At the HSE12 level, a sheet of WSTe (Pmma) (2 layers) shows an E_vac − E_CBM of 3.55 eV.
At the HSE06 level, cubic CrNaCs2F6 (Fm-3m, cubic) shows a unit cell dimension a of 8.760 Å, a density of 4.493 g cm⁻³, a mean distance to the closest neighbouring atom of 2.218 Å and a shortest interatomic distance of 1.930 Å. Measurements on it find a = 8.706 Å (cubic elpasolite, high-pressure form).
According to r2SCAN+D4, sulfur replacing tellurium (site 1 of 2) in monoclinic ordered CdSe0.6Te0.4 (Cm, monoclinic) (substitution level 1/6) has a ΔE_sub of -0.70 eV.
According to PET-OMAD-S (machine-learned potential), trigonal Al2ScSi2 (P-3m1, trigonal) has a volume per atom of 18.1 Å³ per atom.
According to PBEsol, a neutral indium antisite on the antimony site (site 2 of 2) in triclinic ordered InAs0.25Sb0.75 (P-1, triclinic) (32 atoms per supercell) has an electronic density of states near the Fermi level (within about 0.4 eV) of 0.500 states/eV per atom.
At the PBEsol level, Cs2TaF2Br4 (C2/m) shows a ΔHf of -2.02 eV atom⁻¹.
According to r2SCAN, tetragonal Cu2Sr2SSeF2 (P4mm, tetragonal) has a volume per atom of 17.5 Å³ per atom.
At the MACE-MPA-0+D3(BJ) (machine-learned potential) level, a neutral oxygen interstitial in rhombohedral ZnCd6Te7 (R3m, rhombohedral) (relative to the pure elements, supercell of 42 atoms) shows a formation enthalpy of -0.77 eV.